DFT results

With r²SCAN, we obtain for an O atom (neighbours Ga at 1.83 Å (which has 4 O), Zn at 1.93 Å (3 O), Zn at 2.01 Å (4 O); 3.04 Å from the defect) at interstitial H (charge -1; as H on metal; nearest metals Zn at 1.7 Å, Zn at 1.7 Å, Ga at 2.8 Å, Zn at 3.4 Å and Ga at 3.5 Å) in amorphous InGaZnO4 (remark: not checked against measurements; a learned potential made the glass; usually not the lowest form at this charge; includes a lasting rearrangement of the glass; without the cell's charged background, about 0.2 eV higher per unit of positive charge; with the core hole its sign may differ) an O 1s XPS binding energy shift (initial-state approximation) referenced to the mean of all O sites in the defect-free film of -0.29 eV and an initial-state contribution to the O 1s binding energy shift, referenced to the same atom with no defect present of -0.30 eV.